DFT results

vacant O site near the interface of the HfO2/SiO2 stack on the (110) face of Si, 1.0 Å into the amorphous SiO2 from interface 2, the first interface of SiO2 with HfO2, at a site bonded to 2 Hf + 1 Si by HSE (remark: one site in one model; shallow levels aren't counted) → stable defect charge state q from VBM to CBM of Si 0.00 e
an O vacancy near the interface of SiO2 on Si(001) (model 2), 0.8 Å into the Si from interface 1, at a site bonded to 2 Si by HSE (remark: one site in one model; shallow levels aren't counted) → stable defect charge state q from VBM to CBM of Si 0.00 e
Si(001)/Si4O5N2 interface, Si dangling bond (backed by three Si, a centre of the Pb family) with added F near the interface, 0.9 Å into the Si from interface 1 by r²SCAN (remark: one site in one model; shallow levels aren't counted; a lower structure may be missing) → stable defect charge state q from VBM to CBM of Si 0.00 e